Computed values

formula  space group  case  theory  bond length d of the most stretched Mo–Mo pair at a shear strain of 17.5% [Å]  bond length d of the most stretched Mo–Mo pair at a shear strain of 21% [Å]  bond length d of the most stretched Mo–Mo pair at a shear strain of 24.5% [Å]  bond length d of the most stretched Mo–Mo pair at a shear strain of 26.2% [Å]  bond length d of the most stretched Mo–Mo pair at a shear strain of 28% [Å]
cubic Mo  Im-3m  in shear on (123) along [11-1], other stresses relaxed  r2SCAN  2.994  3.052  3.104  3.128  3.149